Computed values

According to LDA on r2SCAN+rVV10 geometries, a free-standing (011) film of 8 cation layers cut from monoclinic (P21/c) Hf0.5Zr0.5O2 (Hf and Zr in alternate planes, with 2 H2O taken up on each face per 38 Å² cell) (remark: not checked against measurements; sensitive to the arrangement of H) has an absolute value of the vacuum-level discontinuity across the film of 0.13 eV.
According to LDA on r2SCAN+rVV10 geometries, a free-standing ZrO2 slab (parent phase: monoclinic P21/c, orientation: (010), cation layers: 6) (27 Å² surface cell, 2 O swapped for NH on each of the top and bottom faces) (remark: not checked against measurements; sensitive to the arrangement of H) has an absolute value of the vacuum-level discontinuity across the film of 0.00 eV.